## Ba₂SiS in No. 63
r2SCAN+rVV10 results
stiffness coefficient c44: 11.3 GPa
stiffness coefficient c55: 43.3 GPa
stiffness coefficient c66: 19.0 GPa

## (N₂H₆)(C₂O₂N₈) in No. 2
r2SCAN+rVV10 results
stiffness coefficient c45: -9.5 GPa
stiffness coefficient c46: 0.3 GPa
stiffness coefficient c56: 2.1 GPa

## Ti₇Al₂O₁₅ in No. 2
r2SCAN+U results
stiffness coefficient c45: -0.2 GPa
stiffness coefficient c46: -0.3 GPa
stiffness coefficient c56: -6.7 GPa

## CoSnS₂O₈ in No. 2
r2SCAN+U results
stiffness coefficient c45: -7.9 GPa
stiffness coefficient c46: 4.0 GPa
stiffness coefficient c56: 0.6 GPa

## AgGa5Se8 in C2
r²SCAN results
stiffness coefficient c44: 30.4 GPa
stiffness coefficient c55: 14.9 GPa
stiffness coefficient c66: 32.2 GPa
stiffness coefficient c15: 0.6 GPa
stiffness coefficient c25: 0.3 GPa
stiffness coefficient c35: -0.1 GPa

## TaAg₂LaBa₂O₈ in No. 123
r²SCAN results
stiffness coefficient c11: 303 GPa
stiffness coefficient c12: 99.4 GPa
stiffness coefficient c13: 60.9 GPa
stiffness coefficient c33: 139 GPa
stiffness coefficient c44: 33.1 GPa
stiffness coefficient c66: 72.4 GPa

## InNiS₂ in No. 9
r²SCAN results
stiffness coefficient c46: -2.9 GPa

## Ru₂BaO₆ in No. 55
r²SCAN results
stiffness coefficient c11: 239 GPa
stiffness coefficient c12: 119 GPa
stiffness coefficient c13: 106 GPa
stiffness coefficient c22: 169 GPa
stiffness coefficient c23: 55.1 GPa
stiffness coefficient c33: 419 GPa

## SnRhCu₂ in No. 123
r²SCAN results
stiffness coefficient c11: 228 GPa
stiffness coefficient c12: 154 GPa
stiffness coefficient c13: 130 GPa
stiffness coefficient c33: 202 GPa
stiffness coefficient c44: 70.4 GPa
stiffness coefficient c66: 83.3 GPa

## Zn2GaAl in Pmma
r²SCAN results
stiffness coefficient c44: 16.9 GPa
stiffness coefficient c55: 27.0 GPa
stiffness coefficient c66: 19.6 GPa

## MoZrScO₆ in No. 102
r2SCAN+U results
stiffness coefficient c11: 269 GPa
stiffness coefficient c12: 184 GPa
stiffness coefficient c13: 155 GPa
stiffness coefficient c33: 388 GPa
stiffness coefficient c44: 95.8 GPa
stiffness coefficient c66: 192 GPa

## GaIn₂F₅ in No. 123
r²SCAN results
stiffness coefficient c11: 44.8 GPa
stiffness coefficient c12: 6.7 GPa
stiffness coefficient c13: 22.9 GPa
stiffness coefficient c33: 100 GPa
stiffness coefficient c44: 5.5 GPa
stiffness coefficient c66: 4.8 GPa

## CuMnP in No. 62
r²SCAN results
stiffness coefficient c44: 36.2 GPa
stiffness coefficient c55: 58.8 GPa
stiffness coefficient c66: 29.8 GPa

## Ag₂Mg₁₀La in No. 69
r²SCAN results
stiffness coefficient c44: 43.5 GPa
stiffness coefficient c55: 26.3 GPa
stiffness coefficient c66: 17.1 GPa

## Pt₄La₃P₂ in No. 12
r²SCAN results
stiffness coefficient c11: 156 GPa
stiffness coefficient c12: 104 GPa
stiffness coefficient c13: 92.2 GPa
stiffness coefficient c22: 203 GPa
stiffness coefficient c23: 105 GPa
stiffness coefficient c33: 163 GPa

## CrP₄ in No. 15
r²SCAN results
stiffness coefficient c46: 18.4 GPa

## CaScF5 in C2/c
r²SCAN results
stiffness coefficient c44: 30.5 GPa
stiffness coefficient c55: 59.0 GPa
stiffness coefficient c66: 14.9 GPa
stiffness coefficient c15: 59.3 GPa
stiffness coefficient c25: -18.7 GPa
stiffness coefficient c35: -21.4 GPa

## Pd₄BaGe₄ in No. 87
r²SCAN results
stiffness coefficient c16: -15.6 GPa

## C₃₄H₃₂CoN₆O₆ in No. 2
r2SCAN+rVV10 results
stiffness coefficient c24: 7.5 GPa
stiffness coefficient c25: -5.6 GPa
stiffness coefficient c26: -3.2 GPa
stiffness coefficient c34: 7.8 GPa
stiffness coefficient c35: -10.1 GPa
stiffness coefficient c36: -10.2 GPa

## C14H26Cu2N4O10 in P-1
r2SCAN+rVV10 results
stiffness coefficient c11: 23.3 GPa
stiffness coefficient c12: 13.5 GPa
stiffness coefficient c13: 25.6 GPa
stiffness coefficient c22: 29.3 GPa
stiffness coefficient c23: 20.9 GPa
stiffness coefficient c33: 75.0 GPa

## ZnAgHf₄ in No. 123
r²SCAN results
stiffness coefficient c11: 201 GPa
stiffness coefficient c12: 59.2 GPa
stiffness coefficient c13: 99.0 GPa
stiffness coefficient c33: 157 GPa
stiffness coefficient c44: 96.0 GPa
stiffness coefficient c66: 58.6 GPa

## GaAuY₂ in No. 11
r²SCAN results
stiffness coefficient c46: -1.3 GPa

## IrLaF₆ in No. 225
r²SCAN results
stiffness coefficient c11: 212 GPa
stiffness coefficient c12: 21.0 GPa
stiffness coefficient c44: 6.9 GPa

## Sc₃SbTe₂ in No. 15
r2SCAN+rVV10 results
stiffness coefficient c46: 22.1 GPa

## Sn₄Ga₂In in No. 65
r²SCAN results
stiffness coefficient c44: 8.9 GPa
stiffness coefficient c55: 6.7 GPa
stiffness coefficient c66: 8.7 GPa

## FeY₅ in No. 12
r²SCAN results
stiffness coefficient c46: -3.0 GPa

## Zn₂B₂O₅ in No. 2
r²SCAN results
stiffness coefficient c24: 22.1 GPa
stiffness coefficient c25: 21.7 GPa
stiffness coefficient c26: -41.1 GPa
stiffness coefficient c34: 16.7 GPa
stiffness coefficient c35: 25.6 GPa
stiffness coefficient c36: -4.8 GPa

## MnCrY₂Si₂C in No. 8
r²SCAN results
stiffness coefficient c11: 206 GPa
stiffness coefficient c12: 51.6 GPa
stiffness coefficient c13: 40.1 GPa
stiffness coefficient c22: 191 GPa
stiffness coefficient c23: 84.3 GPa
stiffness coefficient c33: 194 GPa

## Ag₅Sc₄La in No. 123
r²SCAN results
stiffness coefficient c11: 104 GPa
stiffness coefficient c12: 65.0 GPa
stiffness coefficient c13: 67.4 GPa
stiffness coefficient c33: 117 GPa
stiffness coefficient c44: 37.9 GPa
stiffness coefficient c66: 46.4 GPa

## KZn₂HP₂O₈ in No. 2
r²SCAN results
stiffness coefficient c11: 74.2 GPa
stiffness coefficient c12: 30.4 GPa
stiffness coefficient c13: 33.1 GPa
stiffness coefficient c22: 70.8 GPa
stiffness coefficient c23: 35.1 GPa
stiffness coefficient c33: 66.3 GPa

## CaIrO3 in R-3
r²SCAN results
stiffness coefficient c15: 2.2 GPa

## YTlSe₂ in No. 166
r2SCAN+rVV10 results
stiffness coefficient c11: 82.9 GPa
stiffness coefficient c12: 23.4 GPa
stiffness coefficient c13: 30.6 GPa
stiffness coefficient c33: 78.4 GPa
stiffness coefficient c44: 30.3 GPa
stiffness coefficient c14: 12.1 GPa